DFT results

Within HSE06+D3(BJ), an As-on-P substitution (As_P) in AuPSe₄ in #2 (1 in 6) is found to have a theoretical largest energy gap near the Fermi level of 1.525 eV and a theoretical energy separation between the highest filled and lowest empty states of 1.525 eV.